Crystal; Case; Functional; Remark; Dissociation energy into adsorbed 4-atom and 2-atom clusters [eV]
copper cluster (n = 6) on a bare GaAs(110) substrate; best structure from the search, no reaction with the substrate; HSE06+D3(BJ)//r²SCAN+rVV10; "the same calculation in r2SCAN+rVV10 missed its lab check; an atom lies within the surface; includes a change of depth between the clusters; a larger cell may hold a lower, longer shape; rests on an intact structure that is metastable against reacting with the surface"; 0.16
a 6-atom Fe cluster on bare MgO(100); lowest form found, unreacted with the surface; DFT (PBEsol); "the same calculation in r2SCAN+rVV10 missed its lab check; a larger cell may hold a lower, longer shape"; 3.37
supported Rh_6 cluster on bare α-MoO₃(010); best structure from the search, no reaction with the substrate; rev-vdW-DF2; "the same calculation in r2SCAN+rVV10 missed its lab check; includes a change of depth between the clusters"; 0.55
6-atom Ni cluster on the β-Si₃N₄(10-10) surface with NH₂ and NH groups at 4.5 and 4.5 per nm², respectively; best structure from the search, no reaction with the substrate; rev-vdW-DF2; "the same calculation in r2SCAN+rVV10 missed its lab check; an atom lies within the surface; rests on an intact structure that is metastable against reacting with the surface"; 2.16